DFT results

BaSrTi2O6(100) (I4mm) [perovskite (110)] deposited on SrF2(110) (Fm-3m) | r2SCAN+rVV10 | W_sep 0.767 J/m² | minimum atom–atom distance between film and substrate 2.39 Å | interface dipole 1.37 eV